{"compound": "NaMgAsTe3", "space_group": "P21/m", "method": "r2SCAN+rVV10", "energy above the ground-state hull [meV/atom]": 57, "cohesive energy of the solid [eV/atom]": 2.84, "density [g/cm³]": 4.66, "energy of formation including the spin-orbit interaction [eV/atom]": -0.585}
{"compound": "Rh5TiCa2Si2", "space_group": "No. 127", "method": "r2SCAN meta-GGA", "size of the Ti NMR quadrupolar coupling C_Q [MHz]": 4.27, "highest Ti NQR frequency [MHz]": 0.914, "Si-site V_zz [×10²¹ V/m²]": -0.40, "Si quadrupolar asymmetry parameter η_Q": 0.44}
{"compound": "IrAlSr2O6", "space_group": "No. 225", "method": "r2SCAN meta-GGA", "remark": "With all its spins parallel, the crystal lies 24 meV per spin above this order in r2SCAN, which is far more than in the model. So its spins don't follow the model, and none of these values can be relied on", "mean Ir spin moment together with the spin it induces in its surroundings [μ_B]": 1.68}
{"compound": "Cu2BaSe2", "space_group": "No. 70", "method": "r2SCAN meta-GGA", "m_e* (DOS) [m0]": 0.19, "conduction band effective density of states N_c at room temperature [per cm³]": 2.1e+18, "energy of the next conduction band above the lowest one [eV]": 0.26, "m_h* [m0]": 0.77, "hole density-of-states effective mass [m0]": 1.5, "effective DOS N_v (T = 300 K) [per cm³]": 4.8e+19}
{"compound": "MnHg2Cl6", "space_group": "No. 12", "method": "r2SCAN+U+rVV10", "hole density-of-states effective mass [m0]": 5.2, "effective DOS N_v (T = 300 K) [per cm³]": 2.9e+20, "energy offset ΔE to the next same-spin valence band [eV]": 0.06}
{"compound": "Cu6IO8Br", "space_group": "No. 225", "method": "HSE06 hybrid DFT", "calculated smallest direct gap [eV]": 2.92, "calculated band-gap energy (incl. SOC) [eV]": 2.81}
{"compound": "Al14GaZn", "space_group": "No. 38", "method": "r2SCAN meta-GGA", "stiffness coefficient c11 [GPa]": 139, "stiffness coefficient c12 [GPa]": 61.1, "stiffness coefficient c13 [GPa]": 60.7, "stiffness coefficient c22 [GPa]": 145, "stiffness coefficient c23 [GPa]": 66.1, "stiffness coefficient c33 [GPa]": 141}
{"compound": "Ba8GeN2", "space_group": "No. 12", "method": "r2SCAN+rVV10", "(ρλ)_max (worst transport axis) [×10⁻¹⁶ Ω m²]": 130, "spin polarization of the current [%]": -31}